Crystal	Symmetry	Theory	Remark	Energy of mixing from Ca3Ni2O6 and Mg3Ni2O6 in the I4/mmm structure [meV/atom]
Ni2MgCa2O6	Amm2	SevenNet-l3i5 (machine-learned potential)	doubtful: the cell and its end members may not have kept one structure	3.170